First-principles data

transition-state theory on HSE06-D3(BJ)//r2SCAN+rVV10 with a ωB97M-V cluster correction gives the reaction N-H* + Ti(NMe2)4 → N-Ti(NMe2)3* + HNMe2 (first ligand exchange) on NH2/H-terminated Si(100)-(2×1) (one of each per dimer, all NH2 on the same side of the dimer row) (1.18 nm² cell) (remark: r2SCAN+rVV10 missed its lab check on barriers) a log10 k for the surface reaction of the adsorbed reactant (k in s⁻¹, 100 °C) of 5.3, a log10 k for the surface reaction of the adsorbed reactant (k in s⁻¹, 200 °C) of 6.9, a log10 k for the surface reaction of the adsorbed reactant (k in s⁻¹, 300 °C) of 8.0 and a log10 k for the surface reaction of the adsorbed reactant (k in s⁻¹, 400 °C) of 8.7.
DFT (r2SCAN) predicts that Si at the La position paired with Y at the La position (Si_La–Y_La) in hexagonal La2O3 (charge +1, C1 but nearly Cs symmetry, local vibrational mode: the 2nd highest of 4) has a fraction of the mode's kinetic energy localized on the defect's Si atom of 0.47, a mode kinetic energy fraction on O at 1.66 Å from the defect Si atom (higher value of 2 such neighbors) of 0.26, a kinetic energy distribution (KED) fraction for the more weakly contributing of 2 O atoms located 1.66 Å from the defect Si of 0.24 and a polar angle θ of the displacement relative to c (defect Si) of 83 °.
rev-vdW-DF2 gives the dissociation of adsorbed Ru(chd)(CO)3 into adsorbed Ru(CO)3 and adsorbed chd on Ru(10-15) (chd: 1,3-cyclohexadiene) (remark: the barrier may be far too high, as the path may not begin at the reactant's lowest pose; it probably has a faster way to split; DFT didn't follow the whole path) a ZPVE correction to the forward barrier height of -0.08 eV.
B3LYP-D4/C-PCM predicts that the initial intermediate in aqueous-phase Ge–O bond breaking by HF in the Ge(OH)3–OGe(OH)3 cluster model of GeO2 (2 further explicit waters, etchant at 1 mol/L, associative path; at this point: adduct) has a distance between the central Ge and the leaving O of 1.862 Å, a length of the new Ge-F bond of 1.884 Å and an angle between the newly formed bond and the leaving-group bond of 179 °.
r2SCAN on HSE06 geometries gives N at the O position paired with Si at the Hf position (N_O–Si_Hf) in ordered Hf0.5Zr0.5O2 (space group Pc, no. 7) (polar orthorhombic phase, Hf and Zr in alternate (001) planes, charge 0, spin 1/2, on the O site with 2 Hf and 1 Zr at a mean 2.11 Å, about C1 symmetry, nucleus: O with 1 Si at 1.98 Å, 2 Zr at 2.15 to 2.31 Å and 1 Hf at 2.18 Å, 2.64 Å from the atom with the most spin) (remark: this charge is never the stable one; in a test radical the isotropic part was over 25% off the all-electron value) an isotropic hyperfine interaction with the oxygen-17 nucleus of -9.76 MHz and a ¹⁷O dipolar hyperfine coupling T (A∥ = a_iso + 2T) of -4.39 MHz.
ωB97M-V/SMD//B3LYP-D4 predicts that the aqueous cleavage of the Si-Si bond of SiH2-Si on an edge of a ten-atom silicon cage capped with H, as on a (100) face (a cluster model of silicon), by water (helped by NH3) (3 further explicit waters, etchant at 1 mol/L, direct path with no adduct) (remark: this method missed its lab check) has a relative electronic energy of the pre-reactive complex (separated reactants set to zero) of -27.4 kJ/mol, an electronic energy of the first transition state relative to the separated reactants (Si-O forms, Si-Si breaks and H transfer) of 24.0 kJ/mol, a ΔE_elec(separated reactants → IM, bond cleaved, new group on the centre) of -11.7 kJ/mol, a ΔE(TS2, H transfer) relative to separated reactants of 14.6 kJ/mol and an electronic energy change from the isolated reactants to the product complex of -74.3 kJ/mol.
hybrid DFT (HSE06) predicts that Ge at the Ga position paired with Li at the Ga position (Ge_Ga–Li_Ga) in wurtzite GaN (charge 0, spin 1/2, about Cs symmetry, nucleus: N with 4 Ga at 1.94 to 1.96 Å, 2.99 Å from the atom with the most spin, mean of 2 alike) has a ¹⁴N isotropic hyperfine coupling constant of 4.20 MHz, a nitrogen-14 anisotropic hyperfine parameter (A∥ − a)/2 of 2.50 MHz, an e²Qq/h (¹⁴N) of 0.21 MHz, a η_Q of 0.39, a spin density integrated over the atom's Voronoi cell of 0.044 electrons and a N_s↑ − N_s↓ in the atom's PAW sphere of 0.002 electrons.
DD-PBE0 on HSE06 geometries gives Sc at the Si position (Sc_Si) in 4H-SiC (space group P63mc, no. 186) (4H polytype, charge 0, spin 1/2, on the quasi-cubic site of Si, about Cs symmetry, nucleus: Sc with 4 C at 2.10 to 2.16 Å, part of the defect, 2.16 Å from the atom with the most spin) (remark: transition-metal guests' couplings missed their lab check) an a_iso(⁴⁵Sc) of -3.04 MHz and a ⁴⁵Sc dipolar hyperfine coupling constant T (A_∥ = a_iso + 2T) of 29.3 MHz.
RPBE gives diffusion of the pair of substitutional Mo and a vacancy on Si sites along the (110) twin boundary in MnP-type NiSi (remark: not checked against measurements) a segregation energy referenced to the identical defect in bulk NiSi (negative values favor segregation) of -1.72 eV.
PBEsol on HSE06 geometries predicts that As on Si's site next to Zr on Si's site in alpha-quartz SiO2 (space group P3221) (charge 0, spin 1/2, about C1 symmetry, nucleus: Si with 4 O at 1.61 to 1.63 Å, 3.11 Å from the atom with the most spin) (remark: this charge is never the stable one; the isotropic part lacks core polarization) has an isotropic part of the ²⁹Si hyperfine tensor of -18.5 MHz and a ²⁹Si anisotropic HFCC A_aniso (A∥ = A_iso + 2A_aniso) of -2.71 MHz.
DFT (r2SCAN) predicts that an O atom (bonded to 1 In and 2 Ga; to 2 In and 2 Ga without the defect; 1.75 Å from the defect) at interstitial H (charge -1; as a hydroxyl; nearest metals Ga at 2.3 Å, Ga at 2.5 Å, Ga at 2.5 Å, Ga at 2.6 Å and In at 3.0 Å) in amorphous oxide of In and Ga in the atomic ratio 1:2 (remark: not checked against measurements; a learned potential made the glass; metals trap two of the electrons, and in HSE06 such forms are almost never as stable as charge +1; includes a lasting rearrangement of the glass; without the cell's charged background, about 0.2 eV higher per unit of positive charge; with the core hole its sign may differ) has an O 1s binding energy shift in the initial-state approximation, relative to the O mean in the pristine film of 0.65 eV and an initial-state O 1s core-level binding energy shift relative to the same atom in the defect-free structure of 0.55 eV.
r2SCAN+rVV10 predicts that the etch step *TiBr + *Br → TiBr2(g) (the Ti is an adatom, and takes Br from the terrace) on Ti(0001) with a terrace Br coverage of 0.8 nm⁻² (1.19 nm² cell) (remark: not checked against measurements; r2SCAN+rVV10's magnetism here may be an artefact) has a reaction energy to the adsorbed product in its lowest form found of 0.07 eV.